DFT results

When a neutral Mg interstitial in Ca2MgNi4Sb3 [P-4m2] (30-atom cell, from the pure elements) is calculated with BEEF-vdW (remark: doubtful: it includes the strain energy of another functional's geometry), the formation energy is 2.6 eV.
We ran SevenNet-0 (machine-learned potential) on neutral V_As (3-fold site) in strontium copper arsenide (Sr3Cu4As4) [P-3m1, #164] (33-atom cell, chemical potentials of the pure elements) and found that its formation energy is 2.4 eV.
We ran SevenNet-0 (machine-learned potential) on neutral Sb_Ir (next to 6 La and 3 Sb) in lanthanum iridium antimonide (LaIrSb) [P31m, #157] (27-atom cell, chemical potentials of the pure elements) and found that its formation energy is 0.3 eV.
We ran GGA-PBEsol on neutral C_i in intermetallic NbWAl6 [C2/m, #12] (24-atom cell, chemical potentials of the pure elements) and found that its formation energy is 1.7 eV.
We ran HSE on neutral V_Ti in intermetallic TiCuAl [P-6m2, #187] (36-atom cell, chemical potentials of the pure elements) (remark: doubtful: it includes the strain energy of another functional's geometry) and found that its formation energy is 2.8 eV.
When a neutral Pd-on-Si antisite in SrMgPdSi2 [I-4m2] (25-atom cell, from the pure elements) is calculated with SevenNet-0 (machine-learned potential), the formation energy is -0.4 eV.
When a neutral N interstitial in Y3GeC [Cmcm] (30-atom cell, from the pure elements) is calculated with GGA-PBEsol, the formation energy is -2.2 eV.
When a neutral Ta vacancy in TaSi3C4 [Amm2] (32-atom cell, from the pure elements) is calculated with HSE (remark: doubtful: it includes the strain energy of another functional's geometry), the formation energy is 2.4 eV.